We ran r²SCAN+SOC on a (10-10)-oriented surface of V-Ir compound VIr3 in P6_3/mmc (9.4 Å thick film) and found that its density of states within about 0.2 eV of the Fermi level is 0.743 states/eV per atom. When a (100)-oriented surface of V-Fe-Pt compound VFePt2 in Pmmn (6.4 Å thick film) is calculated with MVS (remark: doubtful), the density of states within about 0.2 eV of the Fermi level is 0.839 states/eV per atom, the spin polarisation near the Fermi level is -47.89 % and the largest spin moment on one atom is 3.212 μB. We ran vdW-DF2 on a (001)-oriented surface of cerium silver silicide CeAgSi2 in Cmcm (8.3 Å thick film) and found that its density of states within about 0.2 eV of the Fermi level is 1.667 states/eV per atom, its spin polarisation near the Fermi level is 61.52 % and its largest spin moment on one atom is 0.855 μB. We ran PBEsol on a (11-20)-oriented surface of Ti4C2SSe in P-6m2 (6.4 Å thick film) and found that its density of states within about 0.2 eV of the Fermi level is 0.595 states/eV per atom. We ran rVV10 on the Mg-Fe-Ir compound MgFeIr2 in Fm-3m and found that its density of states within about 0.2 eV of the Fermi level is 0.506 states/eV per atom, its mean Fermi velocity is 4.017 10⁵ m/s, its spin polarisation near the Fermi level is 73.21 %, its shear modulus (Hill average) is 89.02 GPa, its Young's modulus (Hill average) is 230.5 GPa and its elastic constant C11 is 264.7 GPa. We ran PBEsol on a (110)-oriented surface of Fe-Ni compound FeNi2 in I4/mmm (5.2 Å thick film) and found that its density of states within about 0.2 eV of the Fermi level is 1.206 states/eV per atom, its spin polarisation near the Fermi level is -65.06 % and its largest spin moment on one atom is 2.956 μB. We ran r²SCAN on a (11-20)-oriented surface of lithium uranium nitride Li2UN2 in P-3m1 (8.6 Å thick film) and found that its density of states within about 0.2 eV of the Fermi level is 0.236 states/eV per atom, its spin polarisation near the Fermi level is 99.83 % and its largest spin moment on one atom is 2.159 μB. We ran HSE06 on a (100)-oriented surface of La-Ni-In compound LaNi9In2 in P4/mbm (12.3 Å thick film) and found that its density of states within about 0.2 eV of the Fermi level is 0.277 states/eV per atom, its spin polarisation near the Fermi level is 11.27 % and its largest spin moment on one atom is 0.930 μB. We ran HSE06 on a (101)-oriented surface of Ta-Al compound Ta3Al2 in P4/mbm (10.8 Å thick film) and found that its density of states within about 0.2 eV of the Fermi level is 0.346 states/eV per atom. When the Ba-Zr-Ir compound BaZrIr in P4/nmm is calculated with LDA, the density of states within about 0.2 eV of the Fermi level is 0.988 states/eV per atom. When the (10-11) surface of Ta6Zn7 in R-3m (12.8 Å film) is calculated with PBEsol, the density of states within about 0.2 eV of the Fermi level is 0.744 states/eV per atom. We ran HSE06 on the (11-20) surface of La4Au2Ag3 in P-3m1 (10.2 Å film) and found that its density of states within about 0.2 eV of the Fermi level is 0.807 states/eV per atom. When the Co-Ni-Cu compound Co2NiCu2 in I4mm is calculated with vdW-DF-cx, the density of states within about 0.2 eV of the Fermi level is 0.971 states/eV per atom, the spin polarisation near the Fermi level is -65.82 % and the largest spin moment on one atom is 1.588 μB. When the Ag-Cu-Al compound Ag2CuAl4 in Imm2 is calculated with LDA, the density of states within about 0.2 eV of the Fermi level is 0.347 states/eV per atom. We ran vdW-DF-cx on a (010)-oriented surface of calcium iridium boride CaIr2B2 in Fddd (9.2 Å thick film) and found that its density of states within about 0.2 eV of the Fermi level is 0.405 states/eV per atom. We ran PBEsol on the (100) surface of AgCuNiSn in Ama2 (8.7 Å film) and found that its density of states within about 0.2 eV of the Fermi level is 0.469 states/eV per atom. When a (10-11) surface slab of Ir-Sn compound Ir3Sn4 (roughly 7 angstroms thick) is calculated with BEEF-vdW (remark: doubtful), the density of states within about 0.2 eV of the Fermi level is 0.462 states/eV per atom. We ran r²SCAN on a (11-20) surface slab of In-Ga-Bi compound InGa4Bi (about 7 Å thick, with germanium in place of the outermost gallium) and found that its density of states within about 0.2 eV of the Fermi level is 0.451 states/eV per atom. We ran MS1 on a (100)-oriented surface of zirconium nickel germanide Zr4NiGe in I422 (13.0 Å thick film) and found that its density of states within about 0.2 eV of the Fermi level is 1.172 states/eV per atom. When a (10-10)-oriented surface of Ti-Rh-Au compound Ti3Rh4Au in R-3m (5.0 Å thick film) is calculated with r²SCAN, the density of states within about 0.2 eV of the Fermi level is 0.582 states/eV per atom. When a (101)-oriented surface of Sc-Ir-Sn compound Sc3Ir2Sn in P4/mmm (9.0 Å thick film) is calculated with HISS+SOC, the density of states within about 0.2 eV of the Fermi level is 0.321 states/eV per atom. We ran HSEsol on a (110)-oriented surface of Sc-Zr compound Sc3Zr in P4/mmm (4.5 Å thick film) and found that its density of states within about 0.2 eV of the Fermi level is 1.154 states/eV per atom. When a (100)-oriented surface of Ca-Zn-Ga compound CaZn3Ga in I4mm (8.3 Å thick film) is calculated with HSE06, the density of states within about 0.2 eV of the Fermi level is 0.305 states/eV per atom. When the (100) surface of NbRu5 in Cmmm (7.6 Å film) is calculated with optB86b-vdW (remark: doubtful: the average over energy may be far from the value at the Fermi level itself, and can even change the other way), the density of states within about 0.2 eV of the Fermi level is 1.427 states/eV per atom.